Task: estimate the r²SCAN+U result for Co3AsO8 (space group C2/m).
Answer: compression modulus 127 GPa

Q: What does r2SCAN give for Ba2Zn3Al (space group Cm)?
A: The principal component of the electric field gradient at the aluminum site is 0.69 ×10²¹ V/m², the asymmetry parameter η of the Al EFG tensor is 0.31, the magnitude of C_Q(Al) is 2.43 MHz and the highest Al NQR frequency is 0.717 MHz.